DFT results

With B3LYP, we obtain for ordered Sn₀.₅Ge₀.₅S₀.₂₅Se₀.₇₅ (space group Pm, monoclinic) (+0.75% shear, axes [001] and [100]) a theoretical smallest direct gap of 2.038 eV.
Calculations on cubic perovskite BaTiO₃ with DFT-r2SCAN yield a lowest optical phonon at the zone centre (negative if imaginary) of -210.7 cm⁻¹.